Within r²SCAN, ErS2 (space group P21/c) (remark: 4f levels left out) is found to have a bandgap pressure coefficient αP of -54.2 meV/GPa, a calculated band gap volume deformation potential of 4.84 eV, a calculated dE_g^dir/d ln V of 3.67 eV and an inverse volume compressibility of 89.1 GPa.
Within r2SCAN+U, NaAgNpCl6 (space group P-31c) is found to have a mean atomic volume of 27 Å³ per atom.
Fe2RhPt2 (space group C2/m) was studied in r²SCAN, where its g(EF) equals 0.58 per eV per atom.
Within r²SCAN, PtCu2 (space group I41/amd) is found to have a mean net atomic charge of Pt from Bader analysis of -0.55 e and a mean net atomic charge of Cu from Bader analysis of 0.27 e.